First-principles data

bare Ta(110), Br atom (bonded to 4 Ta of the surface) of reacted HBr (split into Br (on Ta) and H (on Ta)), coverage 0.81 per nm²; PBEsol ΔSCF on r2SCAN+rVV10 geometries (remark: not checked against measurements; other products may be lower); Br 3d5/2 BE shift (after adding the work function of the surface without adsorbates, reference: Br attached to H in HBr vapor) -2.35 eV
hydroxylated monoclinic ZrO2(-111), with 4.5 bridging OH per nm², Br atom (bonded to Hf, and to Zr of the surface; accepting an H bond from O; one of 2 alike) of intact adsorbed HfBr4, coverage 0.75 per nm²; HSE06 ΔSCF on r2SCAN+rVV10 geometries (remark: not checked against measurements; a bond of the surface opens); chemical shift ΔEb of the bromine 3d5/2 binding energy relative to bromine bonded to hafnium in HfBr4 vapour -2.45 eV